Simulation summary

Calculations on a C atom (in C2H6N; bonded to 3 H and N; one of 2 alike) of reacted SiMe3(NMe2) (split into C3H9Si (on O) and C3H9N (with CH3 from the slab, with no bond to the surface)) on α-cristobalite SiO2(101) with 4.9 OCH3 per nm² (coverage 0.61 per nm²) with HSE06 ΔSCF on r²SCAN+rVV10 geometries (remark: its lab check passed, but had no case like this; other products may be lower) yield a C 1s binding energy (referenced to the vacuum level of the adsorbate-free surface, calibrated to one measured line) of 290.16 eV.

With r²SCAN ΔSCF on r²SCAN+rVV10 geometries, we obtain for a C atom (bonded to 2 H and 2 C; one of 2 alike) of intact adsorbed (benzene)(1,3-cyclohexadiene)ruthenium on bare W(110) (coverage 0.88 per nm²) (remark: its lab check passed, but had no case like this; partly dissociated, with a bond stretched by over 18%) a C 1s core-level binding energy relative to E_F (calibrated against one experimental peak) of 285.03 eV.

Calculations on a C atom (in C5H7O2; bonded to O and 2 C; one of 2 alike) of reacted acetylacetone (enol) (split into C5H7O2 (on Hf) and H (on O)) on clean amorphous HfO2 (coverage 0.84 × 10¹⁴ cm⁻²) with HSE06 ΔSCF on r²SCAN+rVV10 geometries (remark: its lab check passed, but had no case like this; one small patch, and a learned potential made the glass; other products may be lower; less sure, as electrons probably drifted into a level that the hole pulls down) yield a C 1s binding energy (referenced to the vacuum level of the adsorbate-free surface, calibrated to one measured line) of 293.27 eV.

Calculations on a C atom (in C2H6N; bonded to 3 H and N; one of 2 alike) of reacted Sn(NMe2)4 (split into C6H18N3Sn (on Cu) and C2H6N (on Cu)) on clean Cu(100) surface (coverage 0.99 × 10¹⁴ cm⁻²) with RPBE ΔSCF on r²SCAN+rVV10 geometries (remark: its lab check passed, but had no case like this; other products may be lower) yield a C 1s core-level binding energy relative to E_F (calibrated against one experimental peak) of 284.81 eV.

Calculations on a C atom (bonded to H, 2 C and Ru; one of 5 alike) of intact adsorbed RuCp2 on clean Mo(110) surface (coverage 0.89 × 10¹⁴ cm⁻²) with PBEsol ΔSCF on r²SCAN+rVV10 geometries (remark: its lab check passed, but had no case like this; partly dissociated, with a bond stretched by over 18%) yield a C 1s core-level binding energy relative to E_F (calibrated against one experimental peak) of 284.73 eV.

Calculations on a C atom (bonded to 3 H and N; C-N 1.46 Å; one of 5 alike) of intact adsorbed HfCp(NMe2)3 on clean bixbyite In2O3(111) surface (coverage 0.56 × 10¹⁴ cm⁻²) with HSE06 ΔSCF on r²SCAN+rVV10 geometries (remark: its lab check passed, but had no case like this; at best metastable, as a reacted form is lower) yield a C 1s binding energy (referenced to the vacuum level of the adsorbate-free surface, calibrated to one measured line) of 291.10 eV.

Calculations on a C atom (in C2H6Ga; bonded to 3 H and Ga; one of 2 alike) of the adsorbed product of the step Si-H* + GaMe3 → Si-GaMe2* + CH4 on H-terminated Si0.5Ge0.5(100)-(2×1) (one H per dimer atom) (coverage 0.82 × 10¹⁴ cm⁻²) with PBEsol ΔSCF on r²SCAN+rVV10 geometries (remark: its lab check passed, but had no case like this; one random arrangement of the alloy; the product may have lower forms) yield a C 1s binding energy (referenced to the vacuum level of the adsorbate-free surface, calibrated to one measured line) of 288.59 eV.

Calculations on a C atom (bonded to 4 C; one of 2 alike) of intact adsorbed 2,2,6,6-tetramethyl-3,5-heptanedione (enol) on amorphous Al2O3 with 7.2 OH groups/nm² (coverage 0.45 × 10¹⁴ cm⁻²) with HSE06 ΔSCF on r²SCAN+rVV10 geometries (remark: its lab check passed, but had no case like this; one small patch, and a learned potential made the glass; the surface is metastable, as it has a lower form) yield a C 1s binding energy (referenced to the vacuum level of the adsorbate-free surface, calibrated to one measured line) of 290.91 eV.

With RPBE ΔSCF on r²SCAN+rVV10 geometries, we obtain for a C atom (bonded to 3 C) of intact adsorbed (1,5-cyclooctadiene)(ethylcyclopentadienyl)iridium on clean Ir(111) surface (coverage 0.63 × 10¹⁴ cm⁻²) (remark: its lab check passed, but had no case like this; partly dissociated, with a bond stretched by over 18%; a charge-transfer final state, so the main line may lie higher) a C 1s core-level binding energy relative to E_F (calibrated against one experimental peak) of 283.30 eV.

Calculations on a C atom (in CH3; bonded to 3 H, and to Si of the surface; one of 2 alike) of reacted InMe3 (split into CH3In (on N) and 2 × CH3 (on Si)) on pristine β-Si3N4(10-10) (coverage 0.76 × 10¹⁴ cm⁻²) with HSE06 ΔSCF on r²SCAN+rVV10 geometries (remark: its lab check passed, but had no case like this; other products may be lower) yield a C 1s binding energy (referenced to the vacuum level of the adsorbate-free surface, calibrated to one measured line) of 290.39 eV.

Calculations on a C atom (in C4H10AlO; bonded to 3 H and C) of reacted AlMe2(OiPr) (split into C4H10AlO (on Cu and O) and CH3 (on O)) on bare Cu2O(111) (coverage 0.81 per nm²) with HSE06 ΔSCF on r²SCAN+rVV10 geometries (remark: its lab check passed, but had no case like this; another termination may be more stable; the surface is metastable, as it has a lower form; includes a rearrangement of the slab; other products may be lower) yield a C 1s binding energy (referenced to the vacuum level of the adsorbate-free surface, calibrated to one measured line) of 290.19 eV.

With HSE06 ΔSCF on r²SCAN+rVV10 geometries, we obtain for a C atom (in C2H6N; bonded to 3 H and N; one of 2 alike) of reacted Ta(NMe2)5 (split into C8H24FN4Ta (with F from the slab, with no bond to the surface) and C2H6N (on Si)) on Si(100)-(2×1):F with F–Si–Si–F dimers (coverage 0.85 × 10¹⁴ cm⁻²) (remark: its lab check passed, but had no case like this; other products may be lower) a C 1s binding energy (referenced to the vacuum level of the adsorbate-free surface, calibrated to one measured line) of 291.21 eV.

Calculations on a C atom (in C6H16HfN2; bonded to 3 H and N; one of 2 alike) of the adsorbed product of the step O-H* + O-Hf(NEtMe)3* → (O)2Hf(NEtMe)2* + HNEtMe (earlier: Hf(NEtMe)4 binds at O-H and loses NEtMe as HNEtMe) on amorphous InGaZnO4 with 6.9 OH groups/nm² (coverage 0.86 × 10¹⁴ cm⁻²) with r²SCAN ΔSCF on r²SCAN+rVV10 geometries (remark: its lab check passed, but had no case like this; one small patch, and a learned potential made the glass; the surface is metastable, as it has a lower form; the product may have lower forms) yield a C 1s binding energy (referenced to the vacuum level of the adsorbate-free surface, calibrated to one measured line) of 290.83 eV.

With HSE06 ΔSCF on r²SCAN+rVV10 geometries, we obtain for a C atom (in C2H6In; bonded to 3 H and In; one of 2 alike) of the adsorbed product of the step O-H* + InMe3 → O-InMe2* + CH4 on AlN(10-10) with coadsorbed OH and H, one on each first-layer Al and N atom, respectively (coverage 1.08 × 10¹⁴ cm⁻²) (remark: its lab check passed, but had no case like this; the surface is metastable, as it has a lower form; the product may have lower forms) a C 1s binding energy (referenced to the vacuum level of the adsorbate-free surface, calibrated to one measured line) of 288.61 eV.

With r²SCAN ΔSCF on r²SCAN+rVV10 geometries, we obtain for a C atom (in C12H10Co2O6; bonded to 2 C and 2 Co) of reacted dicobalt hexacarbonyl tert-butylacetylene (rearranged) on clean Al(111) surface (coverage 0.91 × 10¹⁴ cm⁻²) (remark: its lab check passed, but had no case like this; other products may be lower; a charge-transfer final state, so the main line may lie higher) a C 1s core-level binding energy relative to E_F (calibrated against one experimental peak) of 284.11 eV.

Calculations on a C atom (in C2H5S; bonded to 3 H and C) of reacted EtSH (split into C2H5S (on Ti) and H (on Ti)) on clean Ti(0001) surface (coverage 0.84 × 10¹⁴ cm⁻²) with PBEsol ΔSCF on r²SCAN+rVV10 geometries (remark: its lab check passed, but had no case like this; other products may be lower) yield a C 1s core-level binding energy relative to E_F (calibrated against one experimental peak) of 285.26 eV.

Calculations on a C atom (in C6H18N3Zr; bonded to 3 H and N; one of 6 alike) of the adsorbed product of the step O-H* + Zr(NMe2)4 → O-Zr(NMe2)3* + HNMe2 on hydroxylated wurtzite ZnO(10-10) slab with surface densities of 3.0 terminal OH, 3.0 bridging OH and 3.0 H2O per nm² (coverage 0.75 × 10¹⁴ cm⁻²) with HSE06 ΔSCF on r²SCAN+rVV10 geometries (remark: its lab check passed, but had no case like this; the product may have lower forms) yield a C 1s binding energy (referenced to the vacuum level of the adsorbate-free surface, calibrated to one measured line) of 290.04 eV.

Calculations on a C atom (in C11H19O2; bonded to O and 2 C; one of 2 alike) of reacted 2,2,6,6-tetramethyl-3,5-heptanedione (enol) (split into C11H19O2 (on Zr) and H (on O)) on OH-terminated m-ZrO2(-111) (4.5 bridging OH nm⁻²) (coverage 0.56 × 10¹⁴ cm⁻²) with HSE06 ΔSCF on r²SCAN+rVV10 geometries (remark: its lab check passed, but had no case like this; other products may be lower; less sure, as electrons probably drifted into a level that the hole pulls down) yield a C 1s binding energy (referenced to the vacuum level of the adsorbate-free surface, calibrated to one measured line) of 291.70 eV.

With PBEsol ΔSCF on r²SCAN+rVV10 geometries, we obtain for a C atom (in C3H9O3Ti; bonded to 3 H and O; one of 3 alike) of the adsorbed product of the step O-H* + Ti(OMe)4 → O-Ti(OMe)3* + MeOH on hydroxylated anatase TiO2(001) at a terminal OH coverage of 4.7 nm⁻² (coverage 0.78 × 10¹⁴ cm⁻²) (remark: its lab check passed, but had no case like this; the real surface's full reconstruction is left out; the product may have lower forms) a C 1s binding energy (referenced to the vacuum level of the adsorbate-free surface, calibrated to one measured line) of 291.62 eV.

Calculations on a C atom (bonded to 3 H and C) of intact adsorbed EtOH on bare β-Ga2O3(010) (coverage 0.73 per nm²) with HSE06 ΔSCF on r²SCAN+rVV10 geometries (remark: its lab check passed, but had no case like this; the surface is metastable, as it has a lower form) yield a C 1s binding energy (referenced to the vacuum level of the adsorbate-free surface, calibrated to one measured line) of 290.90 eV.

With PBEsol ΔSCF on r²SCAN+rVV10 geometries, we obtain for a C atom (bonded to H, 2 C and Ru; C-C 1.49 to 1.50 Å, C-Ru 2.16 Å) of intact adsorbed RuCp2 on bare Rh(111) (coverage 1.01 per nm²) (remark: its lab check passed, but had no case like this; partly dissociated, with a bond stretched by over 18%; at best metastable, as a reacted form is lower) a C 1s core-level binding energy relative to E_F (calibrated against one experimental peak) of 283.83 eV.

With PBEsol ΔSCF on r²SCAN+rVV10 geometries, we obtain for a C atom (in C8H23N2Si; bonded to 3 H and C; 3.9 Å above the adsorbate-free surface's top heavy atom; one of 2 alike) of reacted SiH2(NEt2)2 (turned into C8H23N2Si (with H from the slab, on Ru)) on Ru(0001), with a full layer of H in fcc hollows (coverage 0.63 per nm²) (remark: its lab check passed, but had no case like this; other products may be lower; the hole is probably overscreened in this small cell) a C 1s core-level binding energy relative to E_F (calibrated against one experimental peak) of 284.87 eV.

With r²SCAN ΔSCF on r²SCAN+rVV10 geometries, we obtain for a C atom (in C4H10Al; bonded to 2 H, C and Al; one of 2 alike) of the adsorbed product of the step AlEt3 → AlEt2* + Et* on TiN(100) (clean surface) (coverage 0.86 × 10¹⁴ cm⁻²) (remark: its lab check passed, but had no case like this; the product may have lower forms) a C 1s core-level binding energy relative to E_F (calibrated against one experimental peak) of 284.37 eV.

With HSE06 ΔSCF on r²SCAN+rVV10 geometries, we obtain for a C atom (bonded to O, and to Ge of the surface) of intact adsorbed CO on Ge(100)-p(2×2) (clean, buckled dimers) (coverage 0.78 × 10¹⁴ cm⁻²) (remark: less sure, as electrons probably drifted into a level that the hole pulls down) a C 1s binding energy (referenced to the vacuum level of the adsorbate-free surface, calibrated to one measured line) of 291.99 eV.